Computed values

[DFT-HSE06] orthorhombic copper germanium selenide, Te substituting for Se (next to 2 Cu and 2 Ge), 1 in every 15 substituted: density of states within about 0.4 eV of the Fermi level = 0.040 states/eV per atom